{"compound": "Mg2CdZn2Te5", "space_group": "I-4m2", "method": "PET-MAD-S 1.6 (machine-learned potential)", "mean atomic volume [Å³/atom]": 31.8}
{"compound": "Cd2FeO3Cl", "space_group": "P4/nmm", "method": "r2SCAN+D3(BJ)", "mean atomic volume [Å³/atom]": 13.8}
{"compound": "MgCdHg2Te4", "space_group": "R3m", "method": "r²SCAN", "length of lattice vector a [Å]": 4.634, "lattice parameter c [Å]": 45.19, "density ρ [g/cm³]": 6.213, "average nearest-neighbor distance [Å]": 2.826}
{"compound": "Nb6MnAl", "space_group": "Pm-3", "method": "PET-OMat-S (machine-learned potential)", "remark": "without LO-TO splitting", "highest optical phonon frequency at Γ [cm-1]": 305}
{"compound": "V2Ta2Mo3", "space_group": "C2/m", "system": "in the V2W2Mo3 lattice", "method": "r²SCAN", "computed band gap [eV]": 0.00}
{"compound": "SbAlCl6", "space_group": "C2/m", "system": "biaxial ε∥ = -1%, (010) plane", "method": "r2SCAN+D3(BJ)", "E(ε) − E(0) [meV/atom]": 0.430, "avg. in-plane stress (+ = tension) [GPa]": -0.119}
{"compound": "beta-Mg2SiO4", "system": "pressure: 20 GPa", "method": "revTPSS", "computed min. direct gap [eV]": 5.478, "measured": "Mg2SiO4 (forsterite, Pnma) at ambient pressure: optical gap = 7.5 eV (single crystal, onset of absorption, possibly excitonic, band gap may be higher, optical transmission)"}
{"compound": "hexagonal Sb2Te", "space_group": "P-3m1", "system": "+4.5% shear strain between [11-20] and [1-100]", "method": "LDA", "N(E) within ~0.2 eV of EF [states/eV per atom]": 0.088}
{"compound": "Na2BeGeAs2", "space_group": "P3m1", "method": "r²SCAN", "computed min. direct gap [eV]": 1.583}
{"compound": "Co3Ni3Cu", "space_group": "Cm", "method": "r²SCAN", "average nearest-neighbor distance at the 12-coordinate Ni site [Å]": 2.475}
{"compound": "C4H4GaI3N2", "space_group": "P-1", "method": "r2SCAN+D3(BJ)", "remark": "doubtful", "harmonic average of the effective mass of holes over crystal directions [m_0]": 2.162}
{"compound": "Re2MoSe2Te4", "space_group": "P3m1", "method": "HSE06", "magnetization M [μB/atom]": 0.20}
{"compound": "PaRu2In", "space_group": "Fm-3m", "system": "biaxial ε∥ = -1.6%, (001) plane", "method": "PBEsol", "mean atomic volume [Å³/atom]": 17.9}
{"compound": "ReMoPBi3", "space_group": "Cm", "method": "HSE06", "mean atomic volume [Å³/atom]": 21.0}
{"compound": "BiTe", "space_group": "P63/mmc", "method": "HSE06", "average vF [10⁵ m/s]": 5.513}
{"compound": "SiSe2", "space_group": "P-3m1", "system": "+2.25% biaxial strain in the (0001) plane", "method": "r2SCAN+D3(BJ)", "me* [m_0]": 0.32}
{"compound": "VS2", "space_group": "Pa-3", "system": "all spins aligned parallel", "method": "PBEsol+U+SOC", "largest local spin magnetic moment μ_spin [μ_B]": 2.539, "maximum absolute local orbital moment [μ_B]": 0.031}
{"compound": "C6H14N4O6", "space_group": "P21/c", "system": "biaxial ε∥ = +3%, (100) plane", "method": "HSE06+D3", "longest center-to-vertex distance in the C coordination polyhedron [Å]": 1.339, "out-of-plane strain ε⊥ for the (100) orientation [%]": -3.661}
{"compound": "Sc3Al", "space_group": "Pm-3m", "system": "in the Sc3Sn lattice", "method": "r²SCAN", "N(E) within ~0.2 eV of EF [states/eV per atom]": 1.523, "average vF [10⁵ m/s]": 2.289, "Hill shear modulus [GPa]": 39.26, "Hill Young's modulus EH [GPa]": 94.49, "second-order elastic constant C11 [GPa]": 91.05, "second-order elastic constant C12 [GPa]": 34.10}
{"compound": "Sr6AsP2At3", "space_group": "C2/c", "method": "PET-MAD-S 1.6 (machine-learned potential)", "E_f [eV atom⁻¹]": -1.63}
{"compound": "BaCaZnSe3", "space_group": "Cm", "method": "r²SCAN", "harmonic average of the effective mass of holes over crystal directions [m_0]": 0.593, "total energy with respect to the Cmcm-ordered phase [meV/atom]": 90.86}
{"compound": "C4H12F4O2Se2Pb2", "space_group": "P-1", "system": "pressure: 4.5 GPa", "method": "r2SCAN+rVV10+SOC", "remark": "doubtful", "me* [m_0]": 1.64}
{"compound": "SrSbAsO6", "space_group": "P312", "system": "applied [1-100]–[0001] shear of +4.5%", "method": "HSE06", "computed band gap [eV]": 5.01}
{"compound": "PtCu15", "space_group": "P-6m2", "method": "LDA", "N(E) within ~0.4 eV of EF [states/eV per atom]": 0.350}